Calculated properties

A Fe substitutional on Si (Fe_Si) in β-Si3N4 (charge +1, spin 5/2, about Cs symmetry, nucleus: N with 2 Si at 1.76 Å and 1 Fe at 2.00 Å, 2.0 Å from the atom with the most spin) was studied in r2SCAN on HSE06 geometries (remark: a state with opposed spins is lower; not HSE06's ground state), where its ¹⁴N NQCC equals 2.83 MHz and its atomic spin population (Voronoi partitioning) equals 0.745 electrons.